compound  space group  functional  remark  highest optical phonon frequency at Γ [cm⁻¹]
Mo2CuAl  P4/mmm, No. 123  HSE03  without LO-TO splitting  341